DFT results

When Y2ZrIn2 in #71 is calculated with r²SCAN, the density of states within about 0.2 eV of the Fermi level is 1.035 states/eV per atom, the Drude plasma energy (mean over directions) is 2.880 eV and the resistivity times mean free path, ρλ (mean over directions) is 19.55 10⁻¹⁶ Ω m².

We ran HSE06 on BaSr2V2O8 in R3m and found that its calculated band gap is 5.45 eV.

We ran LDA+U on Eu2CdBi2 in #36 and found that its net magnetic moment is 2.80 μB/atom.

We ran r²SCAN on Pb7S2Se2Te3 in #166 and found that its lattice constant a is 4.435 Å, its lattice constant c is 75.92 Å, its density is 7.916 g/cm³ and its mean distance to the nearest neighbour is 3.101 Å.